{"formula": "Al(C₂H₅)(acac) adsorbed on the Al/Co-terminated (110) surface of CoAl", "case": "acac: acetylacetonate", "xc": "r2SCAN+rVV10//rev-vdW-DF2", "remark": "the same calculation in rev-vdW-DF2 missed its lab check; the program warned about an electronic state; the slab's lower magnetic state isn't used", "formation energy (against Al(s), CH4(g), H2O(g) and H2(g)) [eV]": 3.27}
{"formula": "Sb_5 on single-layer WS₂", "case": "without surface reaction", "xc": "DFT-PBEsol", "remark": "the same calculation in r2SCAN+rVV10 missed its lab check", "energy of the heaped or upright form less the flat-lying form [eV]": -1.08}
{"formula": "Xe + Ba system (two neutral atoms in free space)", "case": "unrestricted formalism, lowest electronic state obtained", "xc": "scalar-relativistic r2SCAN", "net number of unpaired spins (2.6 Å apart)": 0.00, "net number of unpaired spins (2.8 Å apart)": 0.00, "net number of unpaired spins (3 Å apart)": 0.00, "net number of unpaired spins (3.25 Å apart)": 0.00, "net number of unpaired spins (3.5 Å apart)": 0.00, "net number of unpaired spins (3.75 Å apart)": 0.00}
{"formula": "clean W(110)", "case": "O atom (in C5O5W; bonded to C; one of 3 alike) of the adsorbed product of the step W(CO)6 → W(CO)5* + CO*, at a coverage of 0.88/nm²", "xc": "r2SCAN ΔSCF on r2SCAN+rVV10 geometries", "remark": "its lab check passed, but had no case like this; the product may have lower forms", "core-level O 1s binding energy (from the Fermi level, calibrated to one measured line) [eV]": 532.37}
{"formula": "wurtzite Al₀.₆₇Sc₀.₃₃N alloyed with Y at 8.33% of the cation sites", "case": "(0001) film, equibiaxial strain -1%, one SQS realization, cell contents Al₂₈Sc₁₆Y₄N₄₈", "xc": "r2SCAN+rVV10", "remark": "this method missed its lab check", "optical permittivity perpendicular to c": 5.21, "optical permittivity along c": 5.37}
{"formula": "calcium-doped Hf₀.₅Zr₀.₅O₂, monoclinic P21/c polymorph, 9.38% cation-site substitution, 4.69% of O sites vacant as compensation", "case": "fully relaxed, single Zr₁₅Hf₁₄Ca₃O₆₁ SQS", "xc": "HSE06 on r2SCAN+rVV10 geometries", "remark": "not checked against measurements; a more distorted form of the stress-free polar phase is lower", "energy relative to the polar Pca21 phase [meV per formula unit]": -67.3}
{"formula": "a-SiO₂ slab with 4.1 surface OH per nm²", "case": "reaction C2H3O2* + H* → AcOH at a full inhibitor layer of acetic acid (bound by AcOH + OH* → C2H3O2* + H2O; 3.4 per nm²), cell footprint 1.45 nm²", "xc": "transition-state theory on optB88-vdW//r2SCAN+rVV10", "remark": "r2SCAN+rVV10 missed its lab check on layers' densities and losses; one patch of a glass that a learned potential made; the loss may only thin the layer; the slab has a lower form", "log10 of the net rate per site in s⁻¹, ignoring competing reactions (150 °C)": -2.3, "log10 of the net rate per site in s⁻¹, ignoring competing reactions (250 °C)": 0.7, "log10 of the net rate per site in s⁻¹, ignoring competing reactions (350 °C)": 2.7, "log10 of the net rate per site in s⁻¹, ignoring competing reactions (450 °C)": 4.1}
{"formula": "orthorhombic nickel monosilicide (NiSi)", "sg": "Pnma, No. 62", "case": "fluorine diffusing interstitially, via kick-out of Si by F, along [100], the slowest diffusion direction", "xc": "r2SCAN+rVV10 + harmonic transition-state theory on rescaled r2SCAN geometries and vibrations", "remark": "not checked against measurements; most of the impurity would be trapped at vacancies, so a measured diffusivity would be lower", "log10 of the diffusivity in m²/s (100 °C)": -17.2, "log10 of the diffusivity in m²/s (400 °C)": -12.5, "log10 of the diffusivity in m²/s (800 °C)": -10.4, "activation energy of diffusion (Arrhenius slope at 400 °C) [eV]": 0.77, "log10 of the diffusion prefactor D0 in m²/s (400 °C)": -6.7}
{"formula": "hexagonal boron nitride", "case": "boron-site carbon, at the measured lattice, charge +1, D3h symmetry", "xc": "DFT-r2SCAN", "mean distance from C to 3 N neighbours (for the defect's C) [Å]": 1.371, "net spin moment [μB]": 0}
{"formula": "the reaction WCl6* + SiI3* → WCl5* + SiClI3* on Si-terminated tetragonal WSi2(112)", "xc": "harmonic transition-state theory on r2SCAN+rVV10//rev-vdW-DF2", "remark": "the same calculation in rev-vdW-DF2 missed its lab check on barriers; only an estimate, as no saddle converged; further bonds break past the saddle", "log10 of the forward rate constant in s⁻¹ (200 °C, per site at unit coverages)": -2.5, "log10 of the forward rate constant in s⁻¹ (300 °C, per site at unit coverages)": 0.1, "log10 of the forward rate constant in s⁻¹ (400 °C, per site at unit coverages)": 1.9}
{"formula": "InAs (F-43m) with B replacing 3.12% of the In atoms (5.6×10²⁰ cm⁻³)", "case": "periodically arranged neutral impurities, cell dimensions from r2SCAN+rVV10 for the undoped crystal, no spin-orbit interaction", "xc": "LAK on r2SCAN geometries", "remark": "not checked against measurements", "number of free carriers per dopant in the host's bands": 0.00}
{"formula": "amorphous In-Ga-Zn-O (In:Ga:Zn = 2:3:1)", "case": "O atom (neighbours Ga at 1.86 Å (which has 3 O), Zn at 1.89 Å (3 O), In at 2.11 Å (5 O); 2.09 Å from the defect) at an O vacancy holding one H (charge +1; as H on metal; the missing O was bonded to 2 In, 1 Ga and 1 Zn; nearest metals Ga at 1.8 Å, In at 2.1 Å, Zn at 2.5 Å, In at 2.5 Å and In at 3.6 Å)", "xc": "DFT-r2SCAN", "remark": "such values missed their lab check; a learned potential made the glass", "quadrupole coupling C_Q of ¹⁷O [MHz]": 5.15, "field-gradient asymmetry η": 0.23}
{"formula": "the reaction SiHF3* → SiF3* + H* on Si-terminated C49-TiSi2(021) (axes a < c < b)", "xc": "RPBE//rev-vdW-DF2", "remark": "the saddle is mainly another motion than the bond's breaking", "activation barrier from the adsorbed reactant [eV]": 0.50, "energy of the transition state relative to the gas-phase reactant [eV]": 0.56}
{"formula": "perovskite CaTiO₃ containing 1 Ca vacancy and 2 interstitial H per 8 formula units", "case": "lowest-energy config. found, stress = 0, SG P1, pseudocubic a ≤ b ≤ c", "xc": "DFT (LDA)", "remark": "the same calculation in PBEsol on the r2SCAN+rVV10 structure missed its lab check", "optical permittivity along a": 5.98, "optical permittivity along b": 6.12, "optical permittivity along c": 5.82}
{"formula": "gaseous IrCp(CO)(NCMe)", "case": "NCMe: acetonitrile", "xc": "ωB97M-V//PBE0-D3(BJ)", "ground-state spin multiplicity": 1}
{"formula": "gas-phase ion-pair formation e⁻ + SiH3Ph → SiH3⁻ + Ph⁺ + e⁻", "xc": "ωB97M-V//ωB97X-D3(BJ)", "remark": "not checked against measurements", "thermochemical threshold energy at 0 K [eV]": 10.83}
{"formula": "Y substituting for Hf in free-standing monolayer 1T-HfS₂", "xc": "DFT-HSE06", "remark": "a shallow level, mostly set by the cell's size; depends on the cell's size; such values missed their lab check", "transition level above valence band (0/-1) [eV]": 0.26, "transition level below conduction band (0/-1) [eV]": 1.92, "transition level relative to the vacuum level (0/-1) [eV]": -6.80}
{"formula": "shorted BaTiO₃ FeCAP (P4mm phase, (001) orientation) with RuO₂-terminated SrRuO₃(001) on both sides", "case": "abrupt interfaces, cubic-phase perovskite SrRuO₃ strained to match a single-domain, BaO-terminated film of 25 cation planes", "xc": "r2SCAN+rVV10", "remark": "not checked against measurements; sensitive to spin; a band edge is near the Fermi level in r2SCAN+rVV10, so carriers may spill into the film", "out-of-plane electric field in the film (negative if it opposes the polarization) [MV/cm]": -1.9}
{"formula": "gaseous SbI3⁺", "case": "doublet, rearranged, cation of: antimony triiodide", "xc": "ωB97X-D3(BJ)", "Hirshfeld charge on the Sb atom [e]": 0.47, "least positive Hirshfeld charge on one I atom [e]": 0.08, "most positive Hirshfeld charge on one I atom [e]": 0.22, "Hirshfeld spin population on the Sb atom": 0.00, "lowest Hirshfeld spin population on one I atom": -0.01, "highest Hirshfeld spin population on one I atom": 0.50}
{"formula": "HfO2", "sg": "Pca21", "case": "Ti on Hf's site, net spin 2 μB at charge +2 and 1 μB at charge +1", "xc": "DFT-r2SCAN", "remark": "the same atoms are lower as another defect; one charge would lose its carrier to a band; such energies were too low in their lab check", "vertical emission energy if radiative (electron capture at charge +2) [eV]": 4.23, "vertical photoionization energy (hole release from charge +2) [eV]": 0.71}
{"formula": "L10 PtZn", "sg": "P4/mmm, No. 123", "case": "crystal structure from r2SCAN", "xc": "r2SCAN + spin-orbit coupling", "ballistic conductance per area (across the (001) plane) [×10¹⁵ S/m²]": 0.817, "ballistic conductance per area (across the (100) plane) [×10¹⁵ S/m²]": 0.640, "ballistic conductance per area (across the (110) plane) [×10¹⁵ S/m²]": 0.584, "ballistic conductance per area (across the (101) plane) [×10¹⁵ S/m²]": 0.693, "ballistic conductance per area (across the (111) plane) [×10¹⁵ S/m²]": 0.651}
{"formula": "gaseous CoF2(OH)", "case": "name: difluoro(hydroxo)cobalt", "xc": "B2GP-PLYP-D3(BJ)//ωB97X-D3(BJ)", "remark": "not checked against measurements", "vertical ionization energy [eV]": 12.24, "vertical electron affinity [eV]": 3.00, "adiabatic electron affinity [eV]": 3.50, "anion vertical detachment energy [eV]": 4.09}
{"formula": "F⁻ + Fe channel in DEA to gaseous FeF", "xc": "ωB97M-V//ωB97X-D3(BJ)", "remark": "not checked against measurements; a ground state's spin is unsure", "thermochemical threshold energy at 0 K [eV]": 1.16}
{"formula": "a-Al₂O₃ slab with 7.2 surface OH per nm²", "case": "reaction [C5H7O2]* + Hf(NMe2)4 → NMe2* + [C5H7O2]Hf(NMe2)3* (Hf(NMe2)4 = tetrakis(dimethylamido)hafnium) at a full inhibitor layer of acetylacetone (enol) (bound by Hacac + OH* → C5H7O2* + H2O; 3.6 per nm²), less one molecule per cell,, in-plane cell area 1.11 nm², pressure of the gas 10 Pa", "xc": "transition-state theory on rev-vdW-DF2//r2SCAN+rVV10", "remark": "not checked against measurements; an unconfirmed saddle; one patch of a glass that a learned potential made; the product can fall back, so it assumes a further step that takes 1 s; the slab has a lower form; with estimated vibrations", "log10 of the net rate per site in s⁻¹, ignoring competing reactions (150 °C)": -30.5, "log10 of the net rate per site in s⁻¹, ignoring competing reactions (250 °C)": -27.2, "log10 of the net rate per site in s⁻¹, ignoring competing reactions (350 °C)": -26.1}